Relaxed structures from a DFT study of NH2 adsorbed on bare Nb(110)

They can include metastable forms and reference structures, such as a clean host or a free molecule. Learned potentials proposed many of the starting structures, and made any amorphous part.

A slab (H2NNb64), relaxed in r2SCAN+rVV10 with the first 32 atoms held:
67
Lattice="11.4108 0 0 -3.8036 10.7582 0 0 0 24" pbc="T T F"
Nb 0.951 1.345 5
Nb 3.804 1.345 5
Nb 6.656 1.345 5
Nb 9.509 1.345 5
Nb 0 4.034 5
Nb 2.853 4.034 5
Nb 5.705 4.034 5
Nb 8.558 4.034 5
Nb -0.951 6.724 5
Nb 1.902 6.724 5
Nb 4.755 6.724 5
Nb 7.607 6.724 5
Nb -1.902 9.413 5
Nb 0.951 9.413 5
Nb 3.804 9.413 5
Nb 6.656 9.413 5
Nb 0 0 7.329
Nb 2.853 0 7.329
Nb 5.705 0 7.329
Nb 8.558 0 7.329
Nb -0.951 2.689 7.329
Nb 1.902 2.689 7.329
Nb 4.755 2.689 7.329
Nb 7.607 2.689 7.329
Nb -1.902 5.379 7.329
Nb 0.951 5.379 7.329
Nb 3.804 5.379 7.329
Nb 6.656 5.379 7.329
Nb -2.853 8.069 7.329
Nb 0 8.069 7.329
Nb 2.853 8.069 7.329
Nb 5.705 8.069 7.329
Nb 0.948 1.339 9.644
Nb 4.759 6.727 9.644
Nb 7.591 6.728 9.647
Nb -1.911 9.427 9.648
Nb 6.649 9.418 9.649
Nb 3.818 1.34 9.673
Nb 6.674 1.332 9.657
Nb 9.515 1.345 9.651
Nb -0.002 4.037 9.675
Nb 2.857 4.031 9.708
Nb 5.715 4.022 9.673
Nb 8.561 4.033 9.668
Nb -0.971 6.738 9.657
Nb 1.899 6.724 9.675
Nb 0.953 9.411 9.668
Nb 3.805 9.407 9.651
Nb -0.002 0.02 11.891
Nb 2.851 0.001 11.877
Nb 4.83 2.636 11.904
Nb -0.938 2.683 11.9
Nb 7.632 2.657 11.907
Nb 0.859 5.444 11.855
Nb 6.654 5.38 11.877
Nb 9.479 5.405 11.901
Nb -0.036 8.087 11.901
Nb 2.863 8.058 11.9
Nb 5.684 8.062 11.89
Nb 8.525 8.091 11.885
Nb 1.94 10.745 11.907
Nb 4.772 10.746 11.898
Nb 1.919 2.664 11.98
Nb 3.833 5.369 11.981
N 3.158 3.816 13.456
H 3.823 3.34 14.079
H 2.533 4.263 14.129

A slab (H2NNb64), relaxed in r2SCAN+rVV10 with the first 32 atoms held:
67
Lattice="11.4108 0 0 -3.8036 10.7582 0 0 0 24" pbc="T T F"
Nb 0.951 1.345 5
Nb 3.804 1.345 5
Nb 6.656 1.345 5
Nb 9.509 1.345 5
Nb 0 4.034 5
Nb 2.853 4.034 5
Nb 5.705 4.034 5
Nb 8.558 4.034 5
Nb -0.951 6.724 5
Nb 1.902 6.724 5
Nb 4.755 6.724 5
Nb 7.607 6.724 5
Nb -1.902 9.413 5
Nb 0.951 9.413 5
Nb 3.804 9.413 5
Nb 6.656 9.413 5
Nb 0 0 7.329
Nb 2.853 0 7.329
Nb 5.705 0 7.329
Nb 8.558 0 7.329
Nb -0.951 2.689 7.329
Nb 1.902 2.689 7.329
Nb 4.755 2.689 7.329
Nb 7.607 2.689 7.329
Nb -1.902 5.379 7.329
Nb 0.951 5.379 7.329
Nb 3.804 5.379 7.329
Nb 6.656 5.379 7.329
Nb -2.853 8.069 7.329
Nb 0 8.069 7.329
Nb 2.853 8.069 7.329
Nb 5.705 8.069 7.329
Nb -0.003 4.032 9.647
Nb -0.947 6.726 9.647
Nb 0.951 1.347 9.653
Nb 3.808 1.35 9.652
Nb 6.662 1.346 9.657
Nb 9.516 1.346 9.655
Nb 2.84 4.044 9.662
Nb 5.709 4.036 9.702
Nb 8.564 4.035 9.665
Nb 1.897 6.723 9.666
Nb 4.752 6.722 9.704
Nb 7.62 6.714 9.664
Nb -1.902 9.412 9.653
Nb 0.944 9.413 9.655
Nb 3.798 9.412 9.657
Nb 6.651 9.409 9.652
Nb 2.846 0.008 11.892
Nb 5.673 0.012 11.883
Nb 4.803 2.624 11.858
Nb -0.899 2.658 11.905
Nb 1.885 2.734 11.878
Nb 7.662 2.689 11.891
Nb -1.842 5.367 11.918
Nb 0.892 5.39 11.917
Nb -2.834 8.026 11.877
Nb -0.052 8.101 11.904
Nb 2.797 8.07 11.889
Nb 5.656 8.137 11.86
Nb 4.785 10.747 11.883
Nb -3.799 10.751 11.892
Nb 3.728 5.387 12.004
Nb 6.737 5.369 12.002
N 5.233 5.408 13.62
H 5.337 4.607 14.241
H 5.127 6.215 14.232

A slab (H2NNb64), relaxed in rev-vdW-DF2 with the first 32 atoms held:
67
Lattice="11.4062 0 0 -3.8021 10.7539 0 0 0 23.9904" pbc="T T F"
Nb 0.951 1.345 4.998
Nb 3.803 1.345 4.998
Nb 6.653 1.345 4.998
Nb 9.505 1.345 4.998
Nb 0 4.032 4.998
Nb 2.852 4.032 4.998
Nb 5.703 4.032 4.998
Nb 8.555 4.032 4.998
Nb -0.951 6.721 4.998
Nb 1.901 6.721 4.998
Nb 4.753 6.721 4.998
Nb 7.604 6.721 4.998
Nb -1.901 9.409 4.998
Nb 0.951 9.409 4.998
Nb 3.803 9.409 4.998
Nb 6.653 9.409 4.998
Nb 0 0 7.326
Nb 2.852 0 7.326
Nb 5.703 0 7.326
Nb 8.555 0 7.326
Nb -0.951 2.688 7.326
Nb 1.901 2.688 7.326
Nb 4.753 2.688 7.326
Nb 7.604 2.688 7.326
Nb -1.901 5.377 7.326
Nb 0.951 5.377 7.326
Nb 3.803 5.377 7.326
Nb 6.653 5.377 7.326
Nb -2.852 8.066 7.326
Nb 0 8.066 7.326
Nb 2.852 8.066 7.326
Nb 5.703 8.066 7.326
Nb 2.85 4.029 9.649
Nb 6.657 9.413 9.649
Nb 0.958 1.339 9.655
Nb 3.802 1.349 9.658
Nb 6.653 1.346 9.672
Nb 9.514 1.331 9.654
Nb 0.015 4.029 9.654
Nb 5.705 4.032 9.678
Nb 8.572 4.02 9.663
Nb -0.953 6.721 9.671
Nb 1.891 6.731 9.676
Nb 4.749 6.724 9.712
Nb 7.606 6.72 9.677
Nb -1.905 9.409 9.658
Nb 0.934 9.421 9.663
Nb 3.789 9.414 9.677
Nb 2.834 0.013 11.905
Nb 5.67 0.013 11.914
Nb -0.923 2.669 11.892
Nb 1.923 2.696 11.895
Nb 4.744 2.7 11.908
Nb 7.638 2.666 11.906
Nb 6.738 5.319 11.86
Nb -1.868 5.352 11.907
Nb 0.953 5.377 11.886
Nb -0.025 8.092 11.914
Nb 2.776 8.116 11.908
Nb 8.543 8.07 11.907
Nb 4.754 10.75 11.886
Nb 7.605 10.731 11.896
Nb 3.78 5.388 11.984
Nb 5.69 8.081 11.986
N 4.406 6.971 13.467
H 3.732 7.472 14.081
H 5.017 6.508 14.156

A slab (H2NNb64), relaxed in vdW-DF2 with the first 32 atoms held:
67
Lattice="11.7131 0 0 -3.9044 11.0433 0 0 0 24.636" pbc="T T F"
Nb 0.976 1.381 5.133
Nb 3.905 1.381 5.133
Nb 6.832 1.381 5.133
Nb 9.761 1.381 5.133
Nb 0 4.141 5.133
Nb 2.929 4.141 5.133
Nb 5.856 4.141 5.133
Nb 8.785 4.141 5.133
Nb -0.976 6.902 5.133
Nb 1.952 6.902 5.133
Nb 4.881 6.902 5.133
Nb 7.809 6.902 5.133
Nb -1.952 9.662 5.133
Nb 0.976 9.662 5.133
Nb 3.905 9.662 5.133
Nb 6.832 9.662 5.133
Nb 0 0 7.523
Nb 2.929 0 7.523
Nb 5.856 0 7.523
Nb 8.785 0 7.523
Nb -0.976 2.76 7.523
Nb 1.952 2.76 7.523
Nb 4.881 2.76 7.523
Nb 7.809 2.76 7.523
Nb -1.952 5.521 7.523
Nb 0.976 5.521 7.523
Nb 3.905 5.521 7.523
Nb 6.832 5.521 7.523
Nb -2.929 8.283 7.523
Nb 0 8.283 7.523
Nb 2.929 8.283 7.523
Nb 5.856 8.283 7.523
Nb 0.976 1.38 9.909
Nb 3.897 1.394 9.91
Nb 6.832 1.38 9.928
Nb 9.768 1.367 9.91
Nb 0.015 4.139 9.91
Nb 2.925 4.136 9.903
Nb 5.864 4.14 9.934
Nb 8.808 4.125 9.914
Nb -0.976 6.902 9.928
Nb 1.949 6.909 9.934
Nb 7.812 6.896 9.934
Nb -1.967 9.665 9.91
Nb 0.953 9.679 9.914
Nb 3.897 9.664 9.934
Nb 6.836 9.668 9.903
Nb 4.88 6.902 9.977
Nb 2.902 0.019 12.202
Nb 5.817 0.02 12.214
Nb -0.949 2.742 12.201
Nb 7.848 2.742 12.214
Nb 1.965 2.78 12.206
Nb 4.867 2.783 12.204
Nb 6.949 5.439 12.182
Nb -1.921 5.492 12.214
Nb 1.001 5.516 12.204
Nb -0.032 8.313 12.214
Nb 8.759 8.287 12.204
Nb 2.811 8.365 12.183
Nb 4.894 11.021 12.204
Nb 7.796 11.025 12.206
Nb 3.9 5.518 12.314
Nb 5.859 8.287 12.314
N 4.876 6.905 13.862
H 5.53 6.443 14.504
H 4.221 7.368 14.501

A slab (H2NNb64), relaxed in RPBE with the first 32 atoms held:
67
Lattice="11.5317 0 0 -3.8439 10.8722 0 0 0 24.2544" pbc="T T F"
Nb 0.961 1.359 5.053
Nb 3.844 1.359 5.053
Nb 6.727 1.359 5.053
Nb 9.61 1.359 5.053
Nb 0 4.077 5.053
Nb 2.883 4.077 5.053
Nb 5.766 4.077 5.053
Nb 8.649 4.077 5.053
Nb -0.961 6.795 5.053
Nb 1.922 6.795 5.053
Nb 4.805 6.795 5.053
Nb 7.688 6.795 5.053
Nb -1.922 9.513 5.053
Nb 0.961 9.513 5.053
Nb 3.844 9.513 5.053
Nb 6.727 9.513 5.053
Nb 0 0 7.407
Nb 2.883 0 7.407
Nb 5.766 0 7.407
Nb 8.649 0 7.407
Nb -0.961 2.717 7.407
Nb 1.922 2.717 7.407
Nb 4.805 2.717 7.407
Nb 7.688 2.717 7.407
Nb -1.922 5.436 7.407
Nb 0.961 5.436 7.407
Nb 3.844 5.436 7.407
Nb 6.727 5.436 7.407
Nb -2.883 8.155 7.407
Nb 0 8.155 7.407
Nb 2.883 8.155 7.407
Nb 5.766 8.155 7.407
Nb 9.619 1.345 9.754
Nb 0.967 1.355 9.756
Nb 3.842 1.366 9.758
Nb 6.726 1.36 9.774
Nb 0.015 4.073 9.754
Nb 2.879 4.073 9.751
Nb 5.768 4.077 9.779
Nb 8.668 4.064 9.763
Nb -0.963 6.795 9.774
Nb 1.915 6.805 9.778
Nb 4.802 6.798 9.817
Nb 7.689 6.793 9.778
Nb -1.929 9.513 9.758
Nb 0.944 9.525 9.762
Nb 3.832 9.517 9.778
Nb 6.729 9.518 9.751
Nb 2.865 0.012 12.013
Nb 5.732 0.009 12.021
Nb -0.933 2.698 12.003
Nb 1.945 2.729 12.007
Nb 4.793 2.735 12.016
Nb 7.723 2.697 12.019
Nb -1.89 5.411 12.019
Nb 0.966 5.433 11.998
Nb 6.823 5.367 11.969
Nb -0.02 8.183 12.022
Nb 2.801 8.211 12.012
Nb 8.629 8.16 12.015
Nb 7.686 10.847 12.007
Nb 4.81 10.866 11.998
Nb 3.823 5.451 12.111
Nb 5.744 8.17 12.113
N 4.532 6.989 13.629
H 3.862 7.475 14.248
H 5.16 6.533 14.303
